Within r²SCAN+rVV10, Na2AgMgBr5 (space group Cmc2_1, No. 36) is found to have a CBM effective mass of 0.33 m0.
Within r²SCAN shifted to the HSE06 gap, KNa3RuO5 (space group C2/m, No. 12) is found to have a refractive index extrapolated to infinite wavelength of 1.95, a high-frequency relative permittivity of 3.81, a refractive index at a wavelength of 589 nm of 2.10, a double refraction at long wavelengths of 0.252, a refractive-index anisotropy at 589 nm of 0.393 and a threshold energy for direct absorption of 1 per micrometer of 2.67 eV.